## an N dangling bond (backed by two Si) with O in place of the N near the interface of Si3N4 on the polar faces of GaN, 2.7 Å into the amorphous Si3N4 from interface 1, the Ga face, (0001), of GaN against Si3N4
r2SCAN results
remark: one site in one model; not checked against measurements
passivation reaction energy (negative if exothermic) exchanging atoms with O2 molecules and N2 molecules (Fermi level at mid-gap of GaN): -4.49 eV